compound; space group; functional; result
K2RuCl4Br2; I4/mmm; r²SCAN; "a-axis lattice constant 7.000 angstrom; c-axis lattice parameter 10.12 angstrom; crystallographic density D_x 3.220 g/cc; avg. NN distance r_NN 2.627 angstrom; minimum distance between any two atoms 2.331 angstrom"
Mg4In3Al; P4/mmm; r²SCAN; calculated E_g 0.00 eV
tetragonal CrRh8; I4/mmm; r²SCAN; D(E) averaged from about 0.4 eV below to about 0.4 eV above E_F 1.028 states/eV per atom
Sn3Mg2Se2Te3; Immm; HSE06; cell volume per atom 27.9 Å^3/atom